| crystal | case | method | remark | stable charge across the gap of monolayer MoS2 [e] |
|---|---|---|---|---|
| an O dangling bond (backed by one Si) with F in place of the O near the interface of amorphous SiO2 on monolayer MoS2 | 0.5 Å into the amorphous SiO2 from interface 1 | r²SCAN+rVV10 | one site in one model; shallow levels aren't counted | 0.00 |